Computed values

When the (100) surface of Co3Ni8 (C2/m) (3.8 Å film) is calculated with HSE06, the theoretical E_g is 0.00 eV.